According to HSE, a pair made of a germanium dopant on an aluminum site and a boron dopant on an aluminum site in wurtzite aluminium nitride [P6_3mc, #186] (charge 0, spin 1/2, about C1 symmetry, nucleus: N with 3 Al at 1.88 to 1.90 Å and 1 Ge at 1.95 Å, 1.95 Å from the atom with the most spin) (remark: this charge is never the stable one) has an isotropic part of the nitrogen-14 hyperfine tensor of 31.0 MHz, a ¹⁴N anisotropic hyperfine constant b (A∥ = a + 2b) of 2.96 MHz, a ¹⁴N nuclear quadrupole coupling constant of 1.56 MHz, an asymmetry of the EFG tensor of 0.22, a spin density integrated over the atom's Voronoi cell of 0.066 electrons and a s-orbital spin population in the atom's PAW sphere of 0.010 electrons.
At the PBEsol on HSE06 geometries level, a gold dopant on a gallium site in α-gallium mononitride (charge +1, spin 3/2, about C3v symmetry, nucleus: N with 4 Ga at 1.94 to 1.95 Å, 4.92 Å from the atom with the most spin, mean of 3 alike) shows an isotropic part of the nitrogen-14 hyperfine tensor of 0.82 MHz, a ¹⁴N anisotropic hyperfine constant b (A∥ = a + 2b) of 0.52 MHz, a ¹⁴N nuclear quadrupole coupling constant of 0.16 MHz and a spin density integrated over the atom's Voronoi cell of 0.030 electrons.
At the HSE level, a pair made of a vacant nitrogen site and a magnesium dopant on a boron site in c-boron nitride (charge +1, spin 1/2, about C3v symmetry, nucleus: N with 4 B at 1.49 to 1.61 Å, 1.49 Å from the atom with the most spin, mean of 6 alike) shows an isotropic part of the nitrogen-14 hyperfine tensor of 0.84 MHz, a ¹⁴N anisotropic hyperfine constant b (A∥ = a + 2b) of 1.33 MHz, a ¹⁴N nuclear quadrupole coupling constant of -0.82 MHz, an asymmetry of the EFG tensor of 0.50, a spin density integrated over the atom's Voronoi cell of 0.019 electrons and a p-orbital spin population in the atom's PAW sphere of 0.012 electrons.
At the PBEsol on HSE06 geometries level, a rhodium dopant on a silicon site in β-trisilicon tetranitride (charge -1, spin 1, about C1 symmetry, nucleus: N with 2 Si at 1.66 Å and 1 Rh at 1.99 Å, 1.99 Å from the atom with the most spin) shows an isotropic part of the nitrogen-14 hyperfine tensor of 5.01 MHz, a ¹⁴N anisotropic hyperfine constant b (A∥ = a + 2b) of 2.86 MHz, a ¹⁴N nuclear quadrupole coupling constant of -1.52 MHz and a spin density integrated over the atom's Voronoi cell of 0.143 electrons.